| Compound | Symmetry | Method | Energy of mixing from BaSnO3 and BaZrO3 in the Pm-3m structure [meV/atom] |
|---|---|---|---|
| Sn2ZrBa3O9 | #164 | DFT-PBEsol | -21.92 |